According to rev-vdW-DF2, N2 adsorbed on Mo(110) already carrying 7.1 NH adsorbates per square nanometre (slab cell with a surface area of 1.12 nm²) (remark: the layer has a lower arrangement that the search missed; the search may have missed a lower arrangement of the layer) has a shortest interfacial N–Mo bond, adsorbate N to surface Mo of 2.06 Å and an intra-adsorbate N–N bond length of 1.31 Å.
At the ωB97M-V//ωB97X-D3(BJ) level, gaseous Co(CO)(NO)(SMe2) (name: carbonyl(dimethyl sulfide)(nitrosyl)cobalt) (remark: spin-contaminated) shows a cation energy change on optimisation from the neutral molecule's geometry of -0.32 eV.
At the DFT (r2SCAN) level, polar orthorhombic (Pca21) Hf0.5Zr0.5O2 with Sb on 6.25% of the cation sites and compensating vacancies on 1.56% of the O sites (stress-free, one quasi-random Hf15Zr15Sb2O63 cell) (remark: not checked against measurements) shows a mean electronic dielectric constant of 4.99.
According to rev-vdW-DF2//r2SCAN+rVV10, the removal of one surface atom as HfCl4(g) on hydroxylated monoclinic HfO2 (001) slab, 7.6 bridging OH per nm², 5.7 OH per nm² replaced by Cl (1.05 nm² slab cell) (remark: not checked against measurements; an upper bound) has an energy cost of removal at the easiest site found, with any ligands abstracted from the surface of 3.42 eV.